First-principles data

[optPBE-vdW] AsS2 [C2/m], +2% uniaxial deformation along [010], cell otherwise fixed: directionally averaged hole effective mass (harmonic mean) = 0.455 m_e, energy relative to the unstrained structure = 2.209 meV per atom, longitudinal stress in uniaxial tension (+) or compression (−) = 1.481 GPa
[MS2] Na2ZnSiSe4 [I-4], pressurized to 2 GPa: directionally averaged hole effective mass (harmonic mean) = 0.577 m_e
[mBEEF] Al2Ga2S5Se [C2]: directionally averaged hole effective mass (harmonic mean) = 0.691 m_e
[rVV10] C13H10N4Se5 [C2]: directionally averaged hole effective mass (harmonic mean) = 1.117 m_e
[DFT-PBEsol] BiAs3Se6 [P2_1/m], (001) biaxial strain, ε = +1.5%: directionally averaged hole effective mass (harmonic mean) = 0.536 m_e, energy relative to the unstrained structure = 2.360 meV per atom, mean biaxial stress (tension positive) = 1.078 GPa
[r2SCAN+D3(BJ)] BiSbOS2 [P4/nmm]: directionally averaged hole effective mass (harmonic mean) = 0.051 m_e
[DFT-PBEsol] H4MnO2Cl2 [C2/m], [001] axis strained uniaxially by -1.5% (remark: not the ground state): directionally averaged hole effective mass (harmonic mean) = 1.809 m_e, maximum atom-resolved spin moment = 4.453 μB, energy relative to the unstrained structure = 0.393 meV per atom, longitudinal stress in uniaxial tension (+) or compression (−) = -0.502 GPa
[DFT-r2SCAN] Na2LiBi3ZrS8 [C2/m] (remark: doubtful): directionally averaged hole effective mass (harmonic mean) = 0.519 m_e
[DFT (LDA)] SrSbS4 [P-1], (001) biaxial strain, ε = +1.5%: directionally averaged hole effective mass (harmonic mean) = 1.198 m_e
[mTASK] BTe [Fmm2] (remark: doubtful): directionally averaged hole effective mass (harmonic mean) = 0.253 m_e
[HSEsol+SOC] Ba2Si3O8 [P21], -1.5% biaxial strain in the (001) plane (remark: doubtful): directionally averaged hole effective mass (harmonic mean) = 4.962 m_e
[LAK] CsPbSiO3F [P-6m2] (remark: doubtful): directionally averaged hole effective mass (harmonic mean) = 0.892 m_e
[GLLB-SC] SnGe5N8 [F-43m], same cell size and shape as SnSi5N8: directionally averaged hole effective mass (harmonic mean) = 1.069 m_e
[DFT-r2SCAN] SrCa3Po4 [Pm-3m], +1.5% biaxial strain in the (110) plane: directionally averaged hole effective mass (harmonic mean) = 0.281 m_e, median optical transition energy E_med = 4.752 eV, energy relative to the unstrained structure = 3.192 meV per atom, mean biaxial stress (tension positive) = 0.983 GPa
[DFT-PBEsol] Nb4Co4SiGe3 [P-43m], on the lattice of V4Co4SiGe3: directionally averaged hole effective mass (harmonic mean) = 0.512 m_e
[DFT-r2SCAN] Cs2SnF4I2 [I4/mmm] (remark: doubtful): directionally averaged hole effective mass (harmonic mean) = 1.567 m_e